## BiS2 (bismuth disulfide) [No. 12]
rev-vdW-DF2 results
formation energy: -0.42 eV/atom